Simulation summary

Mo(NH₂)Cl* → Mo(NH₂)* + Cl* on the Mo/N-terminated β-Mo₂N(001) surface by optB88-vdW//rev-vdW-DF2 (remark: this method puts whole depositions too far uphill; the program warned about an electronic state) → ΔE_rxn (species adsorbed separately) 0.73 eV